With r²SCAN + SOC, we obtain for Na<sub>3</sub>LaAc<sub>2</sub>S<sub>6</sub> in C2/m a valence spin splitting of 0.00 meV, a valence spin splitting coefficient α of 0.00 eV Å, a conduction spin splitting of 0.00 meV and a conduction spin splitting coefficient α of 0.00 eV Å. Calculations on K<sub>2</sub>TiBr<sub>2</sub>Cl<sub>4</sub> in I4/mmm with r²SCAN + SOC yield a valence spin splitting of 0.00 meV, a valence spin splitting coefficient α of 0.00 eV Å, a conduction spin splitting of 0.00 meV and a conduction spin splitting coefficient α of 0.00 eV Å. With r²SCAN + SOC, we obtain for Ca6Mg5Al2Si11O36 in P1 a valence spin splitting of 2 meV and a conduction spin splitting of 0.00 meV. Calculations on BaGa<sub>2</sub>As<sub>2</sub> in P2<sub>1</sub>/c with r²SCAN + SOC yield a valence spin splitting of 0.00 meV, a valence spin splitting coefficient α of 0.00 eV Å, a conduction spin splitting of 0.00 meV and a conduction spin splitting coefficient α of 0.00 eV Å.